compound & symmetry & method & result \\
\hline
Ta15MnC16 & Im-3m & r²SCAN & V/N 11.1 A^3/atom \\
Cr2P(210) slab & Pnnm & r²SCAN & surface energy 1.59 J m-2 \\